Relaxed structures from a DFT study of these cases:
- S in place of one Si atom in the top plane of the Si/Ti-terminated Ti5Si3(0001) surface
- S in place of one Si atom 2.6 Å below the Si/Ti-terminated Ti5Si3(0001) surface
- S in place of one Si atom 5.1 Å below the Si/Ti-terminated Ti5Si3(0001) surface

They can include metastable forms, forms that only their symmetry keeps from distorting, and reference structures, such as a clean host or a free molecule. Many lattices were held, and may come from another functional. Learned potentials proposed many of the starting structures, and made any amorphous part.

A slab (1 S, 17 Si and 28 Ti atoms), relaxed in rev-vdW-DF2 with the first 16 atoms held:
46
Lattice="7.4436 0 0 -3.7218 6.4463 0 0 0 26.3" pbc="T T F"
Si 2.915 0 5.5
Ti 5.585 0 5.5
Ti 0.929 1.609 5.5
Si -1.458 2.524 5.5
Si 2.264 3.922 5.5
Ti -2.793 4.837 5.5
Ti 3.722 2.149 6.776
Ti 0 4.298 6.776
Ti 1.858 0 8.052
Si 4.529 0 8.052
Ti -0.929 1.609 8.052
Si 1.458 2.524 8.052
Si -2.264 3.922 8.052
Ti 2.793 4.837 8.052
Ti 3.722 2.149 9.328
Ti 0 4.298 9.328
Si 2.926 0 10.613
Ti 0.925 1.595 10.591
Si -1.46 2.528 10.59
Si 2.259 3.912 10.613
Ti -2.8 4.85 10.619
Ti 1.878 6.443 10.591
Ti 3.735 2.153 11.879
Ti -0.01 4.289 11.879
Ti -0.917 1.589 13.122
Si 1.465 2.522 13.129
Si 0.805 6.439 13.129
Si -2.256 3.908 13.199
Ti 2.799 4.83 13.179
Ti -1.86 6.438 13.18
Ti 3.712 2.13 14.444
Ti 0.021 4.298 14.444
Ti 0.96 1.565 15.635
Si -1.436 2.489 15.602
Ti 1.888 6.399 15.635
Si 2.236 3.857 15.773
Ti -2.809 4.867 15.751
Si -0.735 6.44 15.774
Ti 3.869 2.22 17.153
Ti -0.134 4.207 17.153
Ti -0.728 1.262 17.89
Ti 1.88 0.02 18.117
Ti 2.766 4.829 18.116
Si 1.496 2.522 18.179
Si 0.791 6.413 18.178
S -2.377 4.12 18.272

A slab (1 S, 17 Si and 28 Ti atoms), relaxed in rev-vdW-DF2 with the first 16 atoms held:
46
Lattice="7.4436 0 0 -3.7218 6.4463 0 0 0 26.3" pbc="T T F"
Si 2.915 0 5.5
Ti 5.585 0 5.5
Ti 0.929 1.609 5.5
Si -1.458 2.524 5.5
Si 2.264 3.922 5.5
Ti -2.793 4.837 5.5
Ti 3.722 2.149 6.776
Ti 0 4.298 6.776
Ti 1.858 0 8.052
Si 4.529 0 8.052
Ti -0.929 1.609 8.052
Si 1.458 2.524 8.052
Si -2.264 3.922 8.052
Ti 2.793 4.837 8.052
Ti 3.722 2.149 9.328
Ti 0 4.298 9.328
Si 2.93 0 10.622
Ti 5.607 0 10.572
Ti 0.925 1.595 10.604
Si -1.461 2.531 10.601
Si 2.261 3.915 10.601
Ti -2.797 4.851 10.604
Ti 3.719 2.16 11.884
Ti -0.003 4.286 11.884
Si 4.558 0 13.055
Ti 1.88 0 13.19
Ti -0.913 1.601 13.166
Si 1.46 2.542 13.162
Si 5.182 3.904 13.162
Ti 2.808 4.845 13.166
Ti 3.715 2.093 14.432
Ti -0.007 4.353 14.432
S 2.865 0 15.663
Ti 5.55 0 15.685
Ti 0.908 1.587 15.658
Si -1.473 2.565 15.669
Si 2.249 3.881 15.669
Ti 4.63 4.86 15.658
Ti 3.73 2.112 17.113
Ti 0.009 4.334 17.113
Ti 1.93 0 17.995
Ti -0.925 1.626 18.032
Ti 2.796 4.819 18.033
Si 1.448 2.497 18.216
Si -2.274 3.949 18.216
Si 4.61 -0.001 18.352
